DFT results

crystal; case; functional; remark; result
Si substituting for Co at the coincidence interface of B20 CoSi(001) with Ta-terminated WC-type TaN(0001); substituting for Co 1.0 Å from the interface plane, one antisite atom per 1.54 nm², matched at 8:21 surface cells, rotated by 0°, TaN strained by -0.5% and -1.5%; r2SCAN; "not checked against measurements; an idealized interface, with no sites tried inside the TaN; r2SCAN probably overstates its magnetism; the host has moments that may be an artifact; the interface was relaxed in a higher electronic state"; segregation energy from a substitutional site in bulk CoSi (negative if bound) -1.50 eV
InP (indium phosphide); As substitutional on In, charge +1, spin 1/2, about Td symmetry, nucleus: In with 4 P at 2.55 to 2.56 Å, 6.47 Å from the atom with the most spin, mean of 12 alike; r2SCAN on HSE06 geometries; -; net spin on the atom (in its Voronoi cell) 0.000 electrons